{"formula": "a-InGaZnO (In:Ga:Zn = 1:2:1)", "case": "H atom (neighbours Ga at 1.61 Å (which has 4 O); nearest O at 2.64 and 2.81 Å) at an O vacancy holding one H (charge +1; as H on metal; the missing O was bonded to 3 Ga; nearest metals Ga at 1.9 Å, Ga at 2.3 Å, Ga at 2.3 Å, Zn at 2.5 Å and Ga at 3.4 Å)", "xc": "r2SCAN", "remark": "such values missed their lab check, which had only other elements; a learned potential made the glass", "quadrupole coupling C_Q of ²H [MHz]": 0.065, "field-gradient asymmetry η": 0.17}
{"formula": "P-covered IrAl(110) surface with Al/Ir termination (atomic P adlayer)", "case": "1.02 nm² cell", "xc": "RPBE//rev-vdW-DF2", "remark": "not checked against measurements", "mean formation energy per adsorbate (13.7 per nm², against PH3(g) and H2(g)) [eV]": -0.30, "mean formation energy per adsorbate (15.6 per nm², against PH3(g) and H2(g)) [eV]": -0.20}